Computed values

Q: What does DFT (PBEsol) give for Sc2GeTe in R-3m?
A: The Drude plasma energy (along c) is 2.618 eV, the resistivity times mean free path, ρλ (mean over directions) is 38.57 10⁻¹⁶ Ω m², the resistivity times mean free path, ρλ (in the basal plane) is 36.41 10⁻¹⁶ Ω m², the resistivity times mean free path, ρλ (along c) is 43.76 10⁻¹⁶ Ω m², the energy relative to the P63/mmc structure is 21.56 meV/atom and the Poisson's ratio (Hill average) is 0.262.

Task: estimate the AM05 result for Sc2Mn3Ir in R-3m (remark: doubtful: it includes the strain energy of another functional's geometry).
Answer: energy of formation -0.37 eV/atom

Q: What does SevenNet-l3i5 (machine-learned potential) give for TiVC in I4_1md (remark: doubtful: it relaxed to a cell whose proportions differ from the given one's by over 8%)?
A: The lowest optical phonon at the zone centre (negative if imaginary) is 176.1 cm⁻¹.

Task: estimate the r2SCAN meta-GGA result for Rb2Mg2AsSb in P4mm.
Answer: volume 31.4 Å³/atom

Task: estimate the r²SCAN+D3(BJ)-ATM result for TiNbCuAl3 in R3m.
Answer: density of states within about 0.4 eV of the Fermi level 0.593 states/eV per atom and energy of mixing from Nb2CuAl3 and Ti2CuAl3 in the R-3m structure 14.15 meV/atom

Task: estimate the HSE06 hybrid DFT result for VMo2 in C2/m.
Answer: lowest optical phonon at the zone centre (negative if imaginary) 194.9 cm⁻¹

Q: What does PET-OMat-S (machine-learned potential) give for Fe5Al4Si in P4/mmm?
A: The lowest optical phonon at the zone centre (negative if imaginary) is 105.0 cm⁻¹.

Task: estimate the LAK result for ZrAuAl in P6_3/mmc.
Answer: calculated band gap 0.00 eV

Q: What does r2SCAN meta-GGA give for Sr2OTe in P4/nmm (on the lattice of Ba2OTe)?
A: The mean distance to the nearest neighbour is 2.749 Å and the mean distance from the Sr site to its first shell of neighbours is 2.599 Å.

Task: estimate the rVV10 result for NaAcSbH in P-6m2.
Answer: energy of formation -0.67 eV/atom

Q: What does DFT (PBEsol) give for Sc2AgGa3 in Pmm2?
A: The elastic Debye temperature is 380.3 K.

Q: What does PET-OMat-S+D3(BJ) (machine-learned potential) give for Al6As5Sb in P3m1 ((0001)-plane biaxial strain: +1.5%)?
A: The energy relative to the unstrained cell is 4.775 meV/atom and the mean in-plane stress, positive in tension is 2.121 GPa.

Task: estimate the rVV10 result for Hf2Se3Te in Cm.
Answer: volume 27.4 Å³/atom

Q: What does DFT (PBEsol) give for ScInN2 in R-3m?
A: The bulk modulus is 196 GPa.

Task: estimate the HSE06 hybrid DFT result for V4Co4SiGe3 in P-43m (under 4 GPa pressure) (remark: without LO-TO splitting).
Answer: top optical phonon 407 cm-1

Q: What does r2SCAN meta-GGA give for Mo2ZrCN2 in P3m1 (same cell size and shape as Hf2ZrCN2)?
A: The mean distance to the nearest neighbour is 2.225 Å and the mean distance from the Mo site to its 6 nearest neighbours is 2.278 Å.